DFT results

formula & space group & method & average electron effective mass [m_0] \\
\hline
ULi₂Cs₃Cl₉ & P3̄m1 & r²SCAN+U & 13.00 \\
C₁₀H₁₁Cl₄GaN₂ & Cmc2₁ & r²SCAN+rVV10 & 36.00 \\
Bi₄O₄I₃Cl & Amm2 & r²SCAN+rVV10 & 0.36 \\
MoB2O6 & C2 & r²SCAN & 4.00 \\
C18H10Br2N2O4 & P21/c & r²SCAN+rVV10 & 6.70 \\
ScAlB₂O₆ & R3̄ & r²SCAN & 3.90 \\
Sr3MnSi2O8 & P-3m1 & r²SCAN+U & 0.45 \\
FeVSe2 & P21/c & r²SCAN+rVV10 & 1.40 \\
Li2PbGeTe4 & Cm & r²SCAN+rVV10 & 0.68 \\
Ni₃Nd₄O₈ & I4/mmm & r²SCAN+U & 2.30 \\
Mo₂YSbO₉ & C2/c & r²SCAN & 2.70 \\
EuLi₂GeO₂S₂ & C2 & r²SCAN & 0.78 \\
Pu₂BiNa₃S₆ & C2/m & r²SCAN & 20.00 \\
Pu₂AgLiSe₄ & P2/m & r²SCAN & 11.00 \\
C₁₂H₁₇NOZn & P1̄ & r²SCAN+rVV10 & 5.50 \\
K2AcBiS4 & P2/m & r²SCAN+rVV10 & 0.47 \\
Pu₂CeCs₃Te₆ & C2/m & r²SCAN+rVV10 & 20.00 \\
Pb3Bi2Te6 & R-3m & r²SCAN+rVV10 & 0.40 \\
Tl3TiOF5 & P1 & r²SCAN & 7.60 \\
K2Pb2O3 & I213 & r²SCAN & 0.51 \\
MgCuK₂Cl₅ & Cmc2₁ & r²SCAN+rVV10 & 0.42 \\
FeKBr₃ & Pnma & r²SCAN+U+rVV10 & 26.00 \\
C13H10Ag3As2NO5 & P-1 & r²SCAN+rVV10 & 1.90 \\
C₂₄H₂₁F₂NO₃ & P1 & r²SCAN+rVV10 & 7.30 \\
HfSr₂GeO₆ & P4/mmm & r²SCAN & 0.35 \\
C₂₄H₄₀O₆ & P1̄ & r²SCAN+rVV10 & 6.60 \\
WYO₄ & Cmmm & r²SCAN+U & 1.30 \\
RbCuS₂O₈ & P1̄ & r²SCAN & 19.00 \\
MgLiF₃ & R3c & r²SCAN & 0.62 \\
Zr₂ZnBaN₄ & Cmcm & r²SCAN & 0.52 \\
VOF2 & C2 & r²SCAN+U & 1.90 \\
UTlNaBr₆ & P3̄1c & r²SCAN+U & 23.00 \\